Formula & Symmetry & Case & Theory & Remark & Result \\
\hline
CuPdSbS3 & P212121 & V on Cu's site & r2SCAN with HSE06 band edges & further charges may be stable & unpaired electrons (charge +2) 2; unpaired electrons (charge +1) 3; unpaired electrons (charge 0) 4 \\
ScF3 (scandium(III) fluoride) & Pm-3m & V_F^×, F-rich & r2SCAN & - & defect formation energy 6.83 eV \\